Simulation summary

At the r2SCAN+rVV10 level, the (110) surface of TiNbMnRu (space group P4mm) (6.4 Å film) (remark: doubtful) shows a density of states within about 0.2 eV of the Fermi energy of 0.729 states/eV per atom, a spin polarisation near the Fermi level of -28.99 % and a largest atomic spin magnetic moment of 3.361 Bohr magnetons.
At the DFT-r2SCAN level, a film with its surfaces parallel to the (0001) planes of AuCo2Sc4 (thickness: approx. 14 Å, indexing: ordered cell, substitution: Zr for outermost Sc) shows a density of states within about 0.2 eV of the Fermi energy of 0.544 states/eV per atom.
At the HISS level, the Al5Ni2Co2Ru(11-20) surface (space group Cm, monoclinic) (thickness t = 8.1 Å) shows a density of states within about 0.2 eV of the Fermi energy of 0.206 states/eV per atom, a spin polarisation near the Fermi level of -4.50 % and a largest atomic spin magnetic moment of 1.764 Bohr magnetons.
At the DFT (LDA) level, the (001) surface of CoNi2Al2 (space group I4/mmm) (21.5 Å film) shows a density of states within about 0.2 eV of the Fermi energy of 0.561 states/eV per atom.
At the r2SCAN+rVV10 level, the (100) surface of LaScPt2Zn (space group I-4m2) (8.1 Å film) shows a density of states within about 0.2 eV of the Fermi energy of 0.728 states/eV per atom.
According to DFT-HSE06, the In3Pd2Ca2(110) surface (space group C2/m, monoclinic) (thickness t = 8.0 Å) (remark: doubtful) has a density of states within about 0.2 eV of the Fermi energy of 0.431 states/eV per atom.
According to TM, the HfBe2(11-20) surface (space group P6/mmm, hexagonal) (thickness t = 7.5 Å) has a density of states within about 0.2 eV of the Fermi energy of 0.969 states/eV per atom.
At the vdW-DF2 level, a film with its surfaces parallel to the (11-20) planes of FePtO2 (thickness: approx. 8 Å, indexing: ordered cell, substitution: Cr for outermost Fe) shows a density of states within about 0.2 eV of the Fermi energy of 0.707 states/eV per atom, a spin polarisation near the Fermi level of -34.46 % and a largest atomic spin magnetic moment of 2.657 Bohr magnetons.
According to DFT-r2SCAN, PdCo5 (space group P-3m1, trigonal) has a density of states within about 0.2 eV of the Fermi energy of 0.766 states/eV per atom, a spin polarisation near the Fermi level of -63.69 % and a largest atomic spin magnetic moment of 2.008 Bohr magnetons.
At the GAM level, Cu2Pd3W (space group P4/mmm, tetragonal) shows a density of states within about 0.2 eV of the Fermi energy of 0.569 states/eV per atom.
At the DFT-PBEsol level, a film with its surfaces parallel to the (100) planes of SnIrCa (film thickness ~11 Å, plane indexed on the ordered lattice) shows a density of states within about 0.2 eV of the Fermi energy of 0.598 states/eV per atom.
According to vdW-DF-C09, the Ag5Se4(101) surface (space group I4/m, tetragonal) (thickness t = 11.8 Å) has a density of states within about 0.2 eV of the Fermi energy of 0.395 states/eV per atom.
At the DFT-r2SCAN level, a film with its surfaces parallel to the (010) planes of Zn2ZrSc (~14 Å thick ({110} of the parent cubic lattice), outermost Sc replaced by Y) shows a density of states within about 0.2 eV of the Fermi energy of 0.754 states/eV per atom.
At the DFT (LDA) level, the CdZr(110) surface (space group P4/nmm, tetragonal) (thickness t = 4.3 Å) shows a density of states within about 0.2 eV of the Fermi energy of 1.087 states/eV per atom.
At the DFT-r2SCAN level, the Cr6Ta7(10-11) surface (space group R-3m, rhombohedral) (thickness t = 8.4 Å) shows a density of states within about 0.2 eV of the Fermi energy of 1.026 states/eV per atom.
According to DFT (LDA), the GaRuMg(100) surface (space group Amm2, orthorhombic) (thickness t = 10.5 Å) has a density of states within about 0.2 eV of the Fermi energy of 0.577 states/eV per atom.
At the DFT-r2SCAN level, the Al5RhRu4(101) surface (space group P4/m, tetragonal) (thickness t = 10.8 Å) shows a density of states within about 0.2 eV of the Fermi energy of 0.742 states/eV per atom.
According to DFT (LDA), the RhVSb(110) surface (space group F-43m, cubic) (thickness t = 6.4 Å) has a density of states within about 0.2 eV of the Fermi energy of 0.845 states/eV per atom, a spin polarisation near the Fermi level of 60.03 % and a largest atomic spin magnetic moment of 1.544 Bohr magnetons.
According to DFT-PBEsol, the (001) surface of Pd4As (space group P-421c) (5.7 Å film) has a density of states within about 0.2 eV of the Fermi energy of 0.576 states/eV per atom.
According to r2SCAN+SOC, the ordered Sr0.5Ca0.5AuZn(11-20) surface (space group P-3m1, trigonal) (thickness t = 9.0 Å) has a density of states within about 0.2 eV of the Fermi energy of 0.515 states/eV per atom.
According to DFT (LDA), γ-ZrH has a density of states within about 0.2 eV of the Fermi energy of 0.552 states/eV per atom.
At the DFT-PBEsol level, the (110) surface of PtPd3P (space group C2/m) (10.6 Å film) shows a density of states within about 0.2 eV of the Fermi energy of 0.546 states/eV per atom.
According to DFT-HSE06, Ga2CuHf2 (space group P4/mbm, tetragonal) (remark: doubtful) has a density of states within about 0.2 eV of the Fermi energy of 0.258 states/eV per atom.
At the optPBE-vdW level, FeAs4 (space group C2/m, monoclinic) shows a density of states within about 0.2 eV of the Fermi energy of 0.112 states/eV per atom.
At the DFT-PBEsol level, the (10-10) surface of MgY4Zn2Al (space group R-3m) (7.3 Å film) shows a density of states within about 0.2 eV of the Fermi energy of 1.095 states/eV per atom.
According to DFT-r2SCAN, the (110) surface of HfZr4Zn (space group P4/mmm) (4.4 Å film) has a density of states within about 0.2 eV of the Fermi energy of 1.268 states/eV per atom.
According to DFT-PBEsol, the MnSr3N3(0001) surface (space group P63/m, hexagonal) (thickness t = 13.0 Å) (remark: doubtful) has a density of states within about 0.2 eV of the Fermi energy of 0.464 states/eV per atom and a spin polarisation near the Fermi level of 66.88 %.
According to DFT-PBEsol, Ba3Ag2Sn2 (space group C2/m) has a density of states within about 0.2 eV of the Fermi energy of 0.609 states/eV per atom, a GH of 13.79 GPa, an E_VRH of 36.22 GPa, a Voigt-Reuss-Hill Poisson ratio ν_VRH of 0.313, a vL (polycrystal) of 2.895 km/s and a transverse acoustic velocity vT in polycrystalline form of 1.510 km/s.
According to DFT-HSE06, the AuPd4(001) surface (space group Immm, orthorhombic) (thickness t = 6.9 Å) has a density of states within about 0.2 eV of the Fermi energy of 0.815 states/eV per atom.
At the DFT-r2SCAN level, the RuV3Zr2(10-10) surface (space group P63/mmc, hexagonal) (thickness t = 13.6 Å) shows a density of states within about 0.2 eV of the Fermi energy of 0.979 states/eV per atom.
At the DFT-HSE06 level, the Sc5MgN6(010) surface (space group C2/m, monoclinic) (thickness t = 4.7 Å) shows a density of states within about 0.2 eV of the Fermi energy of 0.304 states/eV per atom.
According to DFT-r2SCAN, the ordered Ba0.5Sr0.5(10-10) surface (space group P-3m1, trigonal) (thickness t = 14.7 Å) has a density of states within about 0.2 eV of the Fermi energy of 1.709 states/eV per atom.